Computed values

Within transition-state theory on r2SCAN+rVV10, the reaction MoCl5 → MoCl4* + Cl* at a full inhibitor layer of butylphosphonic acid (bound by BuPO3H2 + OH* → PC4H10O3* + H2O; 4.7 per nm²) on a-Ta$_{2}$O$_{5}$ (4.7 OH/nm²) (1.27 nm² surface unit cell, gas-phase pressure of 10 Pa) (remark: not checked against measurements; from a constrained structure, not a true saddle; one patch of a glass that a learned potential made; the slab has a lower form; with estimated vibrations) is found to have a log₁₀ of the Arrhenius prefactor for the surface reaction starting from the adsorbed state, in s⁻¹, at 400 °C of 12.8 and a log10[k(400 °C)/s⁻¹] for the adsorbed precursor state reacting of -26.9.
An O atom (bonded to 2 In and 1 Ga at 1.87 to 2.32 Å) in non-crystalline In–Ga–Zn oxide with [In]:[Ga]:[Zn] = 4:2:3 (pristine structure from quench run 1) was studied in r²SCAN (remark: such values missed their lab check; a learned potential made the glass), where its ¹⁷O C_Q equals 5.04 MHz and its η (EFG) equals 0.47.
A Zn atom (bonded to 4 O at 1.88 to 2.10 Å) in a-In-Zn-O (cation ratio In:Zn = 1:3) (pristine structure from quench run 3) was studied in r2SCAN with semicore states (remark: such values missed their lab check; a learned potential made the glass), where its nuclear quadrupole coupling constant C_Q of ⁶⁷Zn equals -25.3 MHz.
The reaction Ru(tmm)(CO)3 → C7H5O3Ru* + H* (by C-H scission; Ru(tmm)(CO)3 = tricarbonyl(trimethylenemethane)ruthenium) at a full inhibitor layer of trimethoxy(propyl)silane (bound by Si(nPr)(OMe)3 → SiC6H15O3* + ½ H2; 1.9 per nm²) on bare Ru(0001) (1.57 nm² cell, gas at 10 Pa) was studied in transition-state theory on rev-vdW-DF2//r2SCAN+rVV10 (remark: not checked against measurements; an unconfirmed saddle; the inhibitors move aside, over an unknown barrier; with estimated vibrations), where its k$_{B}$ T² d ln k/dT for the reaction from the adsorbed state at 250 °C equals 0.70 eV, its log10[k(250 °C)/s⁻¹] for the adsorbed precursor state reacting equals 5.7, its log10 of the backward rate constant (s⁻¹) at 250 °C equals 7.2 and its log10 of the fraction of impinging molecules that react at 250 °C equals -8.9.
the electron-attachment-induced cleavage of vapor-phase GaH(AsH$_{3}$) into neutral Ga(AsH$_{3}$) and the atomic hydrogen anion was studied in r2SCAN-D4//ωB97X-D3(BJ) (remark: not checked against measurements), where its E$_{th}$ (thermochemical, 0 K) equals 2.03 eV.
the gas-phase dissociation Rh(O)H → RhO + H was studied in PBE0-D3(BJ)//ωB97X-D3(BJ) (remark: not checked against measurements), where its bond dissociation energy at 0 K equals 2.44 eV.
The reaction MoO2Cl2 → MoO2Cl* + Cl* at a full inhibitor layer of diethyl sulfide (bound by Et2S → C2H5S* + C2H5*; 2.2 per nm²) on pristine TiN(100) (1.78 nm² surface unit cell, gas-phase pressure of 10 Pa) was studied in transition-state theory on optB88-vdW//r2SCAN+rVV10 (remark: not checked against measurements; its electronic state is in doubt; the product can fall back, so it assumes a further step that takes 1 s; with estimated vibrations), where its log₁₀ of the net reaction rate per surface site (s⁻¹) at 250 °C, side reactions ignored equals 2.0, its log₁₀ of the net reaction rate per surface site (s⁻¹) at 400 °C, side reactions ignored equals 1.8 and its log₁₀ of the net reaction rate per surface site (s⁻¹) at 550 °C, side reactions ignored equals 1.6.
Interstitial Mo (Mo$_{i}$) in AlN (neutral defects at 1e20 cm⁻³) was studied in HSE06 (partly with r2SCAN force constants) + T-matrix and Boltzmann transport (remark: the same calculation in r2SCAN missed its lab check; from a small supercell, whose images affect the defect strongly), where its 300 K lattice thermal conductivity k$_{⊥c}$ equals 121 W/m·K and its lattice contribution to the thermal conductivity in the c direction at 300 K equals 123 W/m·K.
An O atom (bonded to 2 In, 1 Ga and 1 Zn; 2.62 Å from the defect) at interstitial H (charge -1; as H on metal; nearest metals Zn at 1.8 Å, In at 1.8 Å, Ga at 2.5 Å, Ga at 3.1 Å and In at 3.2 Å) in non-crystalline In–Ga–Zn oxide with [In]:[Ga]:[Zn] = 2:2:1 was studied in r²SCAN (remark: not checked against measurements; a learned potential made the glass; usually not the lowest form at this charge; without the cell's charged background, about 0.2 eV higher per unit of positive charge; with the core hole its sign may differ), where its O 1s binding energy shift without final-state effects, relative to the O average in the defect-free film equals -0.06 eV and its initial-state oxygen 1s core-electron binding energy minus that of the same atom without the defect equals -0.31 eV.
Within r2SCAN+rVV10, a free-standing (011) film of 8 cation layers cut from polar orthorhombic (Pca21) HfO2 (polar axis c, with 1 × (3 O replaced by 2 N) on each face per 37 Å² cell) (remark: not checked against measurements) is found to have an effective coordination number in cation layer 1, counted from the positively polarized surface of 4.8, an effective coordination number in cation layer 2, counted from the positively polarized surface of 6.4, an effective coordination number in cation layer 3, counted from the positively polarized surface of 6.4, an effective coordination number in cation layer 4, counted from the positively polarized surface of 6.6, an effective coordination number in cation layer 5, counted from the positively polarized surface of 6.6 and an effective coordination number in cation layer 6, counted from the positively polarized surface of 6.4.
An O atom (bonded to 1 Ga and 3 Zn; 3.55 Å from the defect) at an O vacancy (charge 0; the missing O was bonded to 1 In, 1 Ga and 1 Zn; nearest metals In at 1.6 Å, Ga at 1.6 Å, Zn at 2.7 Å, Zn at 3.1 Å and Ga at 3.4 Å) in amorphous InGaZnO4 was studied in HSE06 on r2SCAN geometries (remark: such values missed their lab check; a learned potential made the glass), where its ¹⁷O C_Q equals 1.72 MHz.
the gas-phase reaction MoF4(OH) → MoF3(OH) + F was studied in a collision-limit estimate on ωB97M(2)//PBE0-D3(BJ) (remark: not checked against measurements), where its upper limit of log10 k∞ (k∞ in s⁻¹) at 200 °C equals -29.0, its upper limit of log10 k∞ (k∞ in s⁻¹) at 300 °C equals -20.9 and its upper limit of log10 k∞ (k∞ in s⁻¹) at 400 °C equals -15.2.
The reaction Y-O + HF → Y-F + H-O of one molecule with one Y-O bond in a-Y$_{2}$Si$_{2}$O$_{7}$ (one typical site: 2.22 Å bond, attacked Y with 7 O neighbors, leaving O with 1 Si and 2 Y neighbors, angles to the bond 100° and 131°) was studied in PBE0-D3(BJ) on r2SCAN+rVV10 geometries (remark: a learned potential made the glass; the molecule falls apart with no barrier; the attacked bond doesn't fully break), where its computed cell bandgap at the Γ point after the reaction equals 6.66 eV.
the aqueous conversion of C6H8NO6⁻ (singlet, protonated at amine N and carboxyl O) to C6H8NO6⁻ (singlet, closed by a hydrogen bond from an acidic OH to another of its oxygens, protonated at amine N and carboxyl O) (ligand, in any protonation state: nitrilotriacetate) was studied in r2SCAN-D4/SMD//B3LYP-D4 with no outer waters (remark: not checked against measurements), where its standard Gibbs energy change (ΔG°, 25 °C) equals 1.0 kJ mol⁻¹.
one Mn atom adsorbed on 6% biaxially tensile-strained free-standing pristine graphene (as adsorbed, periodic sheet model with 72 atoms) was studied in r2SCAN+rVV10, where its E$_{vac}$ − E$_{F}$ on the atom's side equals 4.11 eV.
The vacancy-mediated Al self-diffusion jump in hexagonal YAl$_{3}$ [No. 194] (2.74 Å hop along (-0.43, -0.43, 0) in fractional coordinates) was studied in PBEsol + a wind-force scattering model (remark: the same calculation in r2SCAN missed its lab check; its sign is often wrong in transition metals), where its wind effective valence times resistivity, K, with the current parallel to the atomic jump (negative sign for a wind force along the electron flow) equals -80 μΩ cm.